DFT results

1. Al2NP in R3m: HSE06 effective mass of electrons 0.22 m_0